Calculated properties

[DFT-HSE06] TiGe2O6 in C2, (001) surface, 17.6 Å film: electron affinity = 3.67 eV
[r²SCAN+D3(BJ)] orthorhombic AlGaInAs3 in Imm2, #44, (010)-oriented surface, 4.2 Å thin film: electron affinity = 3.71 eV
[DFT-r2SCAN] rhombohedral moly disulfide, nanosheet, 3-layer slab (remark: doubtful): electron affinity = 4.38 eV [expt.: MoS2 (P63/mmc): electron affinity 4 eV]
[DFT-PBEsol] ordered InSe0.75S0.25, nanosheet (remark: doubtful): electron affinity = 4.32 eV